Computed values

| crystal | system | functional | remark | VBM depth below vacuum [eV] |
|---|---|---|---|---|
| Ga2SbAsSe3Te3 | sheet | DFT-LDA | doubtful | 5.36 |